Computed values

| Crystal | Space group | Method | Computed band gap E_g [eV] |
|---|---|---|---|
| HfZr2Ti3Nb3Ga3 | Cmm2, orthorhombic | DFT-HSE06 | 0.00 |